Calculated properties

hexagonal KPbP (P6_3mc)
functional: MS-PBEl
remark: doubtful: it includes the strain energy of another functional's geometry
formation energy: -0.26 eV/atom

rhombohedral Tl2MnSnBr6 (R-3)
functional: MS0
largest spin moment on one atom: 4.519 μB

tetragonal TiNb4Ge3 (101) (I4/mcm), slab thickness = 9.0 Å
functional: PET-OMAD-S (machine-learned potential)
surface energy: 2.00 J/m2

trigonal HgGeSe (11-20) (P3m1), slab thickness = 5.9 Å
functional: MS0
remark: doubtful: it includes the strain energy of another functional's geometry
surface energy: 0.14 J/m2

Sc6In2N (Fm-3m), (111) surface, 5.1 Å film
functional: HISS
computed band gap: 0.00 eV

trigonal HfSn2Pt2S10 (P3m1), Al_Sn center (site 1 of 2), 1/6 substitution
functional: optB88-vdW
remark: doubtful: it includes the strain energy of another functional's geometry
substitution energy: -1.64 eV

orthorhombic SnW2MoS8 (Pmm2), Sb_W center (site 1 of 2), 1/4 substitution
functional: TM
remark: doubtful: it includes the strain energy of another functional's geometry
substitution energy: 3.62 eV

hexagonal Na2AuSn3 (P6_3/mmc), neutral Sn_Au center, 24 atoms per supercell, pure elements as reference
functional: r²SCAN+SOC
remark: doubtful: it includes the strain energy of another functional's geometry
formation energy: 1.38 eV

monoclinic AgBS2 (001) (P2_1), slab thickness = 14.2 Å
functional: r²SCAN
remark: doubtful: this method may have relaxed the cell to another structure than the given one
electron affinity: 3.67 eV

cubic PdHg (001) (P2_13), slab thickness = 5.2 Å
functional: r²SCAN
computed band gap: 0.00 eV

orthorhombic ordered AlAs0.8Sb0.2 (Imm2), neutral V_As center (site 1 of 2), 30 atoms per supercell, pure elements as reference
functional: HSE06
formation energy: 4.42 eV

tetragonal CeOBiS2 (P4/nmm)
functional: HSE06
density of states within about 0.2 eV of the Fermi level: 0.315 states/eV per atom
spin polarisation near the Fermi level: 61.20 %
largest spin moment on one atom: 0.815 μB